First-principles data

crystal & space group & system & functional & surface energy [J m-2] \\
\hline
TiW4C5 & Amm2 & (071) surface & r²SCAN & 3.18 \\